{"compound": "Sc4Au3Ge", "space_group": "R-3m", "system": "neutral Sc vacancy (14-fold site), 32-atom cell, from the pure elements", "method": "r²SCAN", "E_f [eV]": 1.76}
{"compound": "Mo5S3Se7", "space_group": "Cm", "system": "neutral Mo vacancy (site 5 of 5), 45-atom cell", "method": "LDA", "maximum site-projected spin moment [μB]": 0.000}
{"compound": "TaWS2Se2", "system": "neutral S vacancy (V_S) (next to 2 Ta and 1 W) in a sheet, supercell of 36 atoms", "method": "HSE06", "remark": "doubtful: the average over energy may be far from the value at the Fermi level itself, and can even change the other way", "DOS within ~0.4 eV of E_F [states/eV per atom]": 0.150}
{"compound": "Ti3Nb2Ru6Al", "space_group": "No. 25", "method": "HISS", "remark": "doubtful: the average over energy may be far from the value at the Fermi level itself, and can even change the other way", "DOS within ~0.4 eV of E_F [states/eV per atom]": 0.193}
{"compound": "MgFe6Ge6", "space_group": "No. 191", "system": "neutral Ge vacancy (V_Ge) (site 2 of 3), supercell of 39 atoms", "method": "r²SCAN", "mean radial displacement of the defect's first coordination shell (positive outward) [Å]": 0.005, "largest displacement of a host atom [Å]": 0.091}
{"compound": "SrCaSi4", "space_group": "I-4m2", "method": "r2SCAN+SOC", "remark": "doubtful: it includes the strain energy of another functional's geometry", "enthalpy of formation [eV per atom]": -0.40}
{"compound": "LaScTiIr2", "space_group": "No. 119", "system": "(100) surface plane, film 4.3 angstroms in thickness", "method": "MACE-MPA-0 (machine-learned potential)", "surface energy γ [J m-2]": 1.09}
{"compound": "Ga5AlN5P", "space_group": "No. 8", "system": "neutral N vacancy (V_N) (site 3 of 5), 36-atom cell, chemical potentials of the pure elements", "method": "vdW-DF-cx", "remark": "doubtful: it includes the strain energy of another functional's geometry", "E_f [eV]": 2.49}
{"compound": "Hf4GeSi", "space_group": "No. 124", "system": "(101) surface plane, film 6.1 angstroms in thickness", "method": "HSE06", "DOS within ~0.2 eV of E_F [states/eV per atom]": 0.507}
{"compound": "BaNi4O8", "space_group": "No. 166", "system": "B at the O position (B_O) (site 1 of 2), 1 of 16 replaced", "method": "r²SCAN", "relative change in volume per atom [%]": 4.064}
{"compound": "MgCo4Ge6", "space_group": "No. 121", "system": "(001) surface plane, film 12.9 angstroms in thickness", "method": "GGA-PBEsol", "E_vac − E_F [eV]": 4.92}
{"compound": "RbKPtTe2", "space_group": "Imm2", "method": "GGA-PBEsol", "remark": "without LO-TO splitting", "top zone-centre optical mode [cm⁻¹]": 184}
{"compound": "Pd4Te", "space_group": "No. 114", "system": "(101) surface plane, film 7.9 angstroms in thickness", "method": "LDA", "DOS within ~0.2 eV of E_F [states/eV per atom]": 0.801}
{"compound": "Ga7AlSe5S3", "space_group": "No. 156", "system": "Ge at the Ga position (Ge_Ga) (site 4 of 7), 1 of 21 replaced", "method": "SevenNet-l3i5 (machine-learned potential)", "remark": "doubtful: it includes the strain energy of another functional's geometry", "ΔE_sub [eV]": 0.85}
{"compound": "Li2B2Se3S", "space_group": "No. 5", "method": "GGA-PBEsol", "electron effective mass [m0]": 0.40}
{"compound": "Fe3Ga", "system": "(10-10) film, film thickness ~13 Å", "method": "HSEsol", "net magnetization [μB per atom]": 2.03}
{"compound": "LaRh4Sn6", "space_group": "I-42m", "method": "GGA-PBEsol", "enthalpy of formation [eV per atom]": -0.64}
{"compound": "MgHg2S3", "space_group": "No. 44", "system": "(010) surface plane, film 12.3 angstroms in thickness", "method": "HSE06", "average nearest-neighbor distance ⟨d_NN⟩ [Å]": 2.467, "film thickness t from the outermost nuclear positions [Å]": 10.43, "minimum interatomic distance [Å]": 2.438}
{"compound": "CaIrP", "space_group": "No. 198", "method": "r²SCAN", "a [Å]": 6.183}
{"compound": "FrCuO", "space_group": "No. 63", "system": "(100) surface plane, film 15.2 angstroms in thickness", "method": "GGA-PBEsol", "surface energy γ [J m-2]": 0.21}
{"compound": "Mg6AuBi2", "space_group": "No. 189", "system": "(10-10) surface plane, film 13.2 angstroms in thickness", "method": "r²SCAN", "remark": "doubtful", "E_vac − E_F [eV]": 3.67}
{"compound": "TiV3O8", "space_group": "No. 1", "system": "Al at the vanadium position (Al_V) (site 1 of 3), 1 of 9 replaced", "method": "r²SCAN", "ΔE_sub [eV]": -1.17}
{"compound": "InGaAsSb", "space_group": "No. 17", "system": "(110) surface plane, film 13.0 angstroms in thickness", "method": "r²SCAN", "electron affinity [eV]": 4.04}
{"compound": "InAl4As4Sb", "space_group": "No. 160", "method": "r2SCAN+SOC", "electron effective mass [m0]": 0.11}
{"compound": "C", "space_group": "No. 227", "system": "(111) surface plane, hydrogen-terminated film, 4.1 Å thick", "method": "r²SCAN", "distance between the slab's top and bottom atomic planes, not counting H [Å]": 2.529, "minimum pair distance r_min (H atoms omitted) [Å]": 1.534}
{"compound": "Co2Cu5", "space_group": "No. 166", "method": "GGA-PBEsol", "net magnetization [μB per atom]": 0.45}
{"compound": "AgTaCl6", "space_group": "R-3", "method": "DD-r2SCANH", "computed largest gap near E_F [eV]": 3.703, "computed E_gap (HOMO-LUMO) [eV]": 3.703}
{"compound": "beta-AgGaO2", "system": "(100) surface plane, film 5.5 angstroms in thickness", "method": "r²SCAN", "surface energy γ [J m-2]": 0.93}
{"compound": "Sc2TeSe", "space_group": "R3m", "method": "r²SCAN", "a [Å]": 3.899, "c [Å]": 20.66}
{"compound": "Pb3Zn2S5", "space_group": "No. 12", "method": "r2SCAN+rVV10", "enthalpy of formation [eV per atom]": -0.68}
{"compound": "La5PSb4", "space_group": "I4/mmm", "system": "(110) surface, 12.7 Å film", "method": "HSE06", "remark": "doubtful: it includes the strain energy of another functional's geometry", "surface energy γ [J m-2]": 0.50}
{"compound": "Co2Ni3PtCu8", "space_group": "No. 5", "method": "EAM (force field)", "transverse sound velocity v_t of the polycrystalline aggregate [km/s]": 2.516, "Debye temperature derived from elastic moduli [K]": 371.5}